{"formula": "hexagonal GaN", "case": "phosphorus–iron complex (P_{N}–Fe_{Ga}), charge +1, spin 2, about C3v symmetry, nucleus: Fe with 3 N at 1.91 Å and 1 P at 2.22 Å, part of the defect and with the most spin", "xc": "DFT-HSE06", "remark": "transition-metal guests' couplings missed their lab check; may be spin-contaminated; the orbital term is left out, and may be large", "isotropic component of the ⁵⁷Fe A tensor [MHz]": -10.7, "⁵⁷Fe dipolar hyperfine parameter A_dip (A∥ = A_iso + 2A_dip) [MHz]": -3.02}